Calculated properties

Q: What does PBEsol give for neutral zirconium on the hafnium site (Zr_Hf) in trigonal Sn₂Zr₃HfN₂ (P3m1) (32-site supercell, all Δμ = 0 relative to the elemental phases)?
A: The defect formation enthalpy ΔH_f is -0.25 eV.

Q: What does PBEsol give for a neutral vacant oxygen site (Va_O) (site 3 of 4) in monoclinic ZrSnGe₂O₇ (C2) (33-site supercell, all Δμ = 0 relative to the elemental phases)?
A: The defect formation enthalpy ΔH_f is 3.69 eV.

Q: What does HSE06 give for a neutral magnesium self-interstitial (Mgᵢ) in hexagonal AlAu₂Y₃Mg₃ (P-62m) (27-site supercell, all Δμ = 0 relative to the elemental phases) (remark: doubtful: it includes the strain energy of another functional's geometry)?
A: The defect formation enthalpy ΔH_f is 2.26 eV.

Task: estimate the LDA result for a neutral As-on-Sb antisite in Al5P2AsSb2 (Imm2) (70-atom cell, from the pure elements) (remark: doubtful: it includes the strain energy of another functional's geometry).
Answer: defect formation enthalpy ΔH_f -0.55 eV

Q: What does PBEsol give for a neutral vacant copper site (Va_Cu) (site 1 of 3) in orthorhombic Ga₄Cu₃InO₈ (Pmm2) (32-site supercell, all Δμ = 0 relative to the elemental phases)?
A: The defect formation enthalpy ΔH_f is 1.03 eV.

Task: estimate the HSE06 result for a neutral vacant nitrogen site (Va_N) in trigonal Mo₃TiZr₂N₆ (P312) (36-site supercell, all Δμ = 0 relative to the elemental phases) (remark: doubtful: it includes the strain energy of another functional's geometry).
Answer: defect formation enthalpy ΔH_f 2.68 eV

Task: estimate the MACE-MPA-0 (machine-learned potential) result for neutral silicon on the germanium site (Si_Ge) (next to 2 Ge and 2 Si) in monoclinic Ge₅Si₉C₂ (Pm) (32-site supercell, all Δμ = 0 relative to the elemental phases).
Answer: defect formation enthalpy ΔH_f -0.11 eV

Q: What does r2SCAN+rVV10 give for neutral yttrium on the molybdenum site (Y_Mo) in Chevrel-phase Mo₆YS₈ (30-site supercell, all Δμ = 0 relative to the elemental phases)?
A: The defect formation enthalpy ΔH_f is -0.37 eV.

Task: estimate the LDA result for a neutral vacant sulfur site (Va_S) in monoclinic Y₆As₃TeS₂ (C2/m) (36-site supercell, all Δμ = 0 relative to the elemental phases) (remark: doubtful: it includes the strain energy of another functional's geometry).
Answer: defect formation enthalpy ΔH_f 4.91 eV

Task: estimate the HSE06 result for neutral molybdenum on the tantalum site (Mo_Ta) (site 2 of 8) in monoclinic Mo₅Ta₁₁ (Pm) (tantalum-rich, 32 atoms/cell) (remark: doubtful: it includes the strain energy of another functional's geometry).
Answer: defect formation enthalpy ΔH_f -0.16 eV

Q: What does HSE06 give for a neutral vacant silicon site (Va_Si) (next to 2 C) in monoclinic GeSiC (Cm) (36-site supercell, all Δμ = 0 relative to the elemental phases) (remark: doubtful: it includes the strain energy of another functional's geometry)?
A: The defect formation enthalpy ΔH_f is 2.94 eV.

Q: What does r2SCAN+rVV10 give for a neutral vacant tellurium site (Va_Te) (next to 1 Cr, 1 Sn and 2 V) in rhombohedral SnCrV₃Te₈ (R3m) (26-site supercell, all Δμ = 0 relative to the elemental phases) (remark: doubtful: it includes the strain energy of another functional's geometry)?
A: The defect formation enthalpy ΔH_f is 1.72 eV.